We ran PET-MAD-S 1.6 (machine-learned potential) on neutral v(Si) in Ge1 Si1 (space group Imm2) ((001) orientation ({100} in tetragonal indices), in-plane biaxial strain of -1%, supercell of 32 atoms, Si-rich growth conditions) and found that its formation energy is 2.83 eV.
When neutral v(Ga) in a sheet of gallium(II) sulfide (36-atom cell, S-rich growth conditions) is calculated with LDA (remark: doubtful: it includes the strain energy of another functional's geometry), the formation energy is 2.24 eV.
We ran PBEsol on a neutral Sb vacancy (site 2 of 7) in Zr4GeSb7 (space group Pm) (24-atom cell, from the pure elements) and found that its formation energy is 2.67 eV.
When neutral v(Sn) in rhombohedral cadmium metastannate (40-atom supercell, referenced to the pure elements) is calculated with SevenNet-l3i5 (machine-learned potential), the formation energy is 10.03 eV.
When neutral O(i) in quartz (silica) (space group P3_121) (27-atom cell, O-rich growth conditions) is calculated with MACE-MPA-0 (machine-learned potential), the formation energy is 2.02 eV.
We ran PET-MAD-S 1.6 (machine-learned potential) on a neutral C vacancy (next to 2 Nb and 4 Ta) in Ta3Nb3C2N4 (space group Cm) (36-atom cell, from the pure elements) and found that its formation energy is 0.68 eV.
We ran SevenNet-0 (machine-learned potential) on a neutral Y-on-Ni antisite (6-fold site) in YNi5 (space group P6/mmm) (36-atom cell, Ni-rich) and found that its formation energy is 3.26 eV.
When a neutral Li interstitial in Li (space group Im-3m) (54-atom cell, from the pure elements) is calculated with PBEsol, the formation energy is 0.55 eV.
When neutral Bi(i) in Bi4 Br1 Cl3 O4 (space group Amm2) (24-atom supercell, referenced to the pure elements) is calculated with PET-OMat-S (machine-learned potential), the formation energy is 2.85 eV.
We ran LDA on neutral v(O) (site 2 of 3) in Ge3 O8 Sn1 (space group Cmmm) (24-atom supercell, referenced to the pure elements) and found that its formation energy is 4.61 eV.
We ran MACE-MPA-0 (machine-learned potential) on neutral v(Ta) (site 2 of 3) in C4 Ta3 Zr1 (space group P2_1/m) (32-atom supercell, referenced to the pure elements) and found that its formation energy is 4.94 eV.
When neutral Ge(C) in C1 Ge3 (space group R3m) (28-atom cell, Ge-rich growth conditions) is calculated with PBEsol, the formation energy is 0.32 eV.
We ran PBE on a neutral As-on-P antisite (next to 4 Al) in Al7GaP4As4 (space group Pmm2) (32-atom cell, from the pure elements) and found that its formation energy is 0.27 eV.
When neutral Ti(Pb) (site 2 of 2) in O6 Pb2 Sn1 Ti1 (space group R3m) (30-atom supercell, referenced to the pure elements) is calculated with PBEsol, the formation energy is -0.53 eV.
We ran r2SCAN+D4 on a neutral C interstitial in C (space group Fd-3m) (32-atom cell, from the pure elements) (remark: doubtful: it includes the strain energy of another functional's geometry) and found that its formation energy is 11.17 eV.
We ran PBE on neutral v(Mg) in Cd1 Mg1 O4 Zn2 (space group P3m1) (32-atom supercell, referenced to the pure elements) (remark: doubtful: it includes the strain energy of another functional's geometry) and found that its formation energy is 7.93 eV.
We ran PBEsol on neutral v(O) in strontium tungstate (space group C2/c) (24-atom supercell, referenced to the pure elements) (remark: doubtful: it relaxed to a cell whose proportions differ from the given one's by over 8%) and found that its formation energy is 5.53 eV.
We ran r2SCAN on neutral O(i) in C2 Nb1 Si1 (space group P6_3mc) (32-atom supercell, referenced to the pure elements) and found that its formation energy is -1.78 eV.
We ran MACE-MPA-0 (machine-learned potential) on neutral v(O) (5-fold site) in Al2 La1 O6 Y1 (space group R32) (40-atom supercell, referenced to the pure elements) and found that its formation energy is 6.45 eV.
We ran PBEsol on neutral Al(Mo) in A15 Mo3Al (space group Pm-3n) (32-atom cell, Mo-rich growth conditions) and found that its formation energy is 1.90 eV.
We ran PBEsol+D3(BJ) on a neutral Se vacancy (site 5 of 5) in Sn3SSe5 (space group P3m1) (36-atom cell, from the pure elements) (remark: doubtful: it includes the strain energy of another functional's geometry) and found that its formation energy is 1.47 eV.
We ran PBE+D3 on neutral v(P) (next to 3 Al and 1 Ga) in Al1 Ga1 In1 P3 (space group P3m1) (36-atom supercell, referenced to the pure elements) (remark: doubtful: it includes the strain energy of another functional's geometry) and found that its formation energy is 4.34 eV.
When a neutral P vacancy (next to 3 Ga and 1 P) in Ga2AlP3 (space group P-1) (24-atom cell, from the pure elements) is calculated with PBE, the formation energy is 2.22 eV.
When neutral v(Ge) (site 2 of 5) in Ge7 Si1 (space group Amm2) (32-atom cell, Si-rich growth conditions) is calculated with MACE-MPA-0 (machine-learned potential), the formation energy is 1.89 eV.